[r2SCAN+rVV10] Hg4Te3Se (space group Pmn21, No. 31): volume = 33.3 Å3/atom
[a test of r2SCAN+U's magnetic order (no splitting calculated)] Li4Fe3Ti3Sb2O16 (space group P1, No. 1) (remark: not an altermagnet): average altermagnetic splitting ⟨ΔE⟩ from HSE06 = 0.000 eV
[DFT (r2SCAN)] CaSi6N8 (space group Imm2): net spin moment = 0.00 μB/atom
[the RPA on formation and cohesion (on r2SCAN's orbitals)] ScIn7 (space group Fm-3m, No. 225): RPA cohesive energy = 2.78 eV atom⁻¹